| Crystal | Space group | Method | Calculated widest gap near the Fermi level [eV] | Calculated gap between filled and empty levels [eV] |
|---|---|---|---|---|
| Cd2SeTe | Pmm2 | PBEsol | 0.414 | 0.414 |